First-principles data

r²SCAN ΔSCF on r²SCAN+rVV10 geometries run on clean RuAl(110) surface, surface Al atom (bonded to 6 Ru and 2 Al, and to O of the adsorbate; level with the adsorbate-free surface's top heavy atom; one of 2 alike) beside reacted RuO4 (split into O2Ru (on Al and Ru) and 2 × O (on Al and Ru)), surface concentration Γ = 1.00 nm⁻² (remark: its lab check passed, but had no case like this; its calibration, in a metal, may not carry over; other products may be lower) finished: core-level Al 2p3/2 binding energy (from the Fermi level, calibrated to one measured line) = 71.98 eV
r²SCAN+rVV10 run on Si(100)-(2×1) with one OH and one H on each dimer, all OH on the same side of the dimer row, etch step (*Si)2(*SiH)Si(OH) + HCl(g) → (*Si)(*SiH)SiCl(OH) + *SiH (HCl breaking the Si-Si back bond), simulation cell with a 1.18 nm² cross-section parallel to the surface finished: zero-point correction to the activation barrier (from the adsorbed state) = -0.08 eV, zero-point correction to the transition-state energy (relative to the separated reactants) = -0.03 eV, zero-point correction to the adsorption energy before reaction = 0.05 eV, zero-point correction to the reaction energy (from the separated reactants to the product) = 0.06 eV
r²SCAN+rVV10 run on hydroxylated monoclinic HfO2(-111) with 2.3 terminal and 2.3 bridging OH/nm², reaction O-H* + MoO2Cl2 → O-MoO2Cl* + HCl (first ligand exchange), cell cross-section 1.31 nm² parallel to the surface finished: zero-point correction to the adsorption energy before reaction = 0.05 eV, zero-point correction to the reaction energy (from the separated reactants to the separated products) = -0.10 eV
r²SCAN+rVV10 run on SiMe3(NHSiMe3) adsorbed on fluorinated monoclinic ZrO2(-111), with 18.0 F per nm², coverage 0.75 × 10¹⁴ cm⁻², molecular state (remark: the surface is metastable, as it has a lower form; a bond of the surface opens) finished: net Bader charge on the adsorbate = 0.25 e, vacuum level shift on adsorption = -1.89 eV
ωB97M(2)//PBE0-D3(BJ) run on gas-phase reaction AsH2(NEt2) → AsH + HNEt2 (remark: not checked against measurements) finished: reaction enthalpy at 298 K = 125.0 kJ/mol
LAK on r²SCAN geometries run on amorphous In-Ga-Zn oxide (In:Ga:Zn = 10:1:1), O atom (bonded to 2 In and 2 Zn; 3.10 Å from the defect) at interstitial H (charge +1; as a hydroxyl; nearest metals Zn at 2.4 Å, In at 2.6 Å, Ga at 2.6 Å, In at 2.7 Å and In at 2.8 Å) (remark: such values missed their lab check; a learned potential made the glass) finished: quadrupole coupling C_Q of ¹⁷O = 2.80 MHz
hybrid DFT (HSE06) run on Si vacancy near the interface of SiO2 on 4H-SiC(11-20), on the 4H-SiC side, 2.2 Å from interface 2, site with 4 C nearest neighbors (remark: one site in one model; one charge is only metastable; the defect moves or rebonds away from this site; includes a wider rearrangement of the stack; this method missed its lab check) finished: transition level above valence band of 4H-SiC (-1/-2) = 3.20 eV, transition level below conduction band of 4H-SiC (-1/-2) = -0.06 eV, transition level above valence band of amorphous SiO2 (-1/-2) = 5.31 eV, transition level below conduction band of amorphous SiO2 (-1/-2) = 2.16 eV
DFT (r2SCAN) run on amorphous In2O3, In atom (bonded to 6 O at 2.10 to 2.40 Å), no defects, quench #3 (remark: such values missed their lab check, which had only other elements; a learned potential made the glass) finished: quadrupole coupling C_Q of ¹¹⁵In = -215 MHz, field-gradient asymmetry η = 0.40
transition-state theory on RPBE with PBEsol's prefactor run on one Mo atom adsorbed on the Ti(0001) slab with an applied equibiaxial tensile strain of 1.5% (remark: not checked against measurements; functionals disagree on its spin; only a scale, as the barrier is under 3 kT) finished: rate per path of hopping in the easiest direction (400 °C) = 1.1e+11 s⁻¹
r²SCAN + T-matrix and Boltzmann transport run on alpha-Al2O3 (R-3c, No. 167), W_Al defect, defect conc. 1E20/cm³, zero charge, 3 unpaired e⁻ (remark: this method missed its lab check; leaves out scattering by the defect's spin or reorientation) finished: mean phonon-defect scattering rate (2 THz) = 4.2 ns⁻¹, mean phonon-defect scattering rate (3 THz) = 49 ns⁻¹, mean phonon-defect scattering rate (4 THz) = 440 ns⁻¹, mean phonon-defect scattering rate (6 THz) = 150 ns⁻¹, mean phonon-defect scattering rate (8 THz) = 110 ns⁻¹, mean phonon-defect scattering rate (12 THz) = 130 ns⁻¹
HSE06 on r²SCAN geometries run on amorphous InGaZnO4, O atom (bonded to 2 In and 1 Ga at 1.82 to 2.11 Å), no defects, quench #7 (remark: such values missed their lab check; a learned potential made the glass) finished: quadrupole coupling C_Q of ¹⁷O = 6.15 MHz
r²SCAN+rVV10 run on porous organosilicate glass (SiCOH) with two methyl groups to three Si (modelled as Si27C18O45H54), one CO2 molecule, at one cell's bottleneck, centred 2.39 Å from the nearest atom of the undisturbed glass, closest contact O to H 2.54 Å, at the transition state (remark: the glass is a bond-switching model; the gas only turns or shifts at the saddle; a lower path may be missing; the top is approximate, as no saddle converged) finished: Bader charge of the molecule = -0.01 e, longest bond length in the molecule = 1.170 Å, largest displacement of an atom of the glass = 0.39 Å, strain energy of the glass = 0.02 eV
optB88-vdW//rev-vdW-DF2 run on step Al(acac)Cl2_ad → Al(acac)Cl_ad + Cl_ad on the Al/Ni-terminated NiAl(110) slab, acac: acetylacetonate (remark: the same calculation in rev-vdW-DF2 missed its lab check) finished: activation barrier from the adsorbed reactant = 0.01 eV, energy of the transition state relative to the gas-phase reactant = -1.12 eV
DFT (r2SCAN) run on L12 TaRh3, r2SCAN-optimized geometry finished: mean Fermi velocity = 6.47 ×10⁵ m/s
rev-vdW-DF2 run on *BHOC(CF3)(CHC(CF3)(O)) dissociation to *hfac + *BH on Cu(111), hfac: hexafluoroacetylacetonate (remark: this method missed its lab check) finished: activation barrier from the adsorbed reactant = 1.14 eV
ωB97M-V/C-PCM//B3LYP-D4 run on Si–C bond cleavage by aqueous HF2⁻ in the low-k organosilicate cluster model Si(OSiH3)3-CH3, 3 additional explicit water molecules, 1 M etchant, associative mechanism (remark: this method missed its lab check) finished: Gibbs energy of the reactant complex relative to the separated reactants (25 °C) = 38.3 kJ/mol, Gibbs energy of the first transition state relative to the separated reactants (Si-F forms, 25 °C) = 62.3 kJ/mol, Gibbs energy of the intermediate relative to the separated reactants (adduct, 25 °C) = 56.0 kJ/mol, Gibbs energy of the second transition state relative to the separated reactants (Si-C breaks and H transfer, 25 °C) = 171.1 kJ/mol, Gibbs energy of the product complex relative to the separated reactants (25 °C) = -84.8 kJ/mol
rev-vdW-DF2 run on TaI5* dissociation to TaI4* + I* over ε-TaN(10-11) with N termination (remark: this method missed its lab check; it probably has a faster way to split; no saddle, as the path falls straight to the products; a reactant or product has no intact minimum; further bonds break past the saddle) finished: energy of the proposed path's top relative to the gas-phase reactant = -5.07 eV
ωB97M-V/SMD//B3LYP-D4 with no outer waters run on [Au(H2O)4]^3+ + C2H3N3 <=> [Au(C2H3N3)(H2O)3]^3+ + H2O (aqueous), ligand, in any protonation state: 1,2,4-triazole (remark: this method missed its lab check; the method's mean absolute error on like measurements is 8.1 log units) finished: log10 of the binding constant at 25 °C = 15.7, standard Gibbs energy of reaction at 25 °C = -89.7 kJ/mol
r²SCAN+rVV10 run on P21/c-phase ZrO2 with 12.5% of the cation sites taken by Sc and 6.25% of the anion sites taken by F, fully relaxed Zr28Sc4O60F4 supercell, one special quasi-random structure finished: mean Bader charge of Sc = 2.14 e, mean Bader charge of Zr = 2.68 e, mean Bader charge of O = -1.34 e, mean Bader charge of F = -0.81 e
HSE06 ΔSCF on r²SCAN+rVV10 geometries run on amorphous Si3N4 surface with 4.3 NH2 and 4.3 NH groups per nm², surface Si atom (bonded to 3 N, and to F of the adsorbate; 1.8 Å below the adsorbate-free surface's top heavy atom; Si-N 1.68 to 1.72 Å, Si-adsorbate F 1.61 Å) beside reacted F2 (split into 2 × F (on Si)), surface concentration Γ = 0.86 nm⁻² (remark: its lab check passed, but had no case like this; one small patch, and a learned potential made the glass; the surface is metastable, as it has a lower form; other products may be lower) finished: core-level Si 2p3/2 binding energy (from the vacuum level of the adsorbate-free surface, calibrated to one measured line) = 105.54 eV, core-level Si 2p3/2 binding-energy shift (relative to the substrate's own line) = 0.27 eV
PW6B95-D3(BJ)//ωB97X-D3(BJ) run on ligand redistribution BCl3(g) + SiH3N(CH3)2(g) → BCl2N(CH3)2(g) + SiH3Cl(g) (remark: not checked against measurements) finished: activation enthalpy at 298 K (from separated reactants, singlet path) = -27.2 kJ/mol
ωB97M-V//r²SCAN+rVV10 run on α-cristobalite SiO2(101) with 4.9 single silanols per nm², etch step (*O)2SiF2 + HF(g) → (*O)SiF3 + *OH (HF breaking the Si-O back bond; once the site has reacted with 1 HF), 1.63 nm² cell (remark: r2SCAN+rVV10 missed its lab check on barriers; a higher saddle may lie on the way) finished: activation barrier (from the adsorbed state) = 1.43 eV, transition-state energy (relative to the separated reactants) = 0.85 eV, reverse barrier = 1.10 eV
LAK on r²SCAN geometries run on a-InGaZnO (In:Ga:Zn = 2:3:1), Zn atom (bonded to 4 O at 1.90 to 2.09 Å), no defects, quench #1 (remark: such values missed their lab check; a learned potential made the glass) finished: quadrupole coupling C_Q of ⁶⁷Zn = 26.1 MHz
HSE06 on r²SCAN geometries run on a-InGaZnO (In:Ga:Zn = 5:1:3), O atom (neighbours In at 2.12 Å (which has 5 O), In at 2.13 Å (5 O), In at 2.28 Å (5 O), In at 2.45 Å (5 O); 2.85 Å from the defect) at an O vacancy (charge +1; the missing O was bonded to 2 In, 1 Ga and 1 Zn; nearest metals In at 2.1 Å, Zn at 2.3 Å, In at 2.6 Å, In at 3.2 Å and Ga at 3.2 Å) (remark: not checked against measurements; a learned potential made the glass; it may ionize in a larger cell; this form is never the stable one in HSE06) finished: isotropic ¹⁷O hyperfine coupling = -65.2 MHz, principal ¹⁷O hyperfine value (smallest in size) = -58.7 MHz, principal ¹⁷O hyperfine value (middle in size) = -59.0 MHz, principal ¹⁷O hyperfine value (largest in size) = -77.9 MHz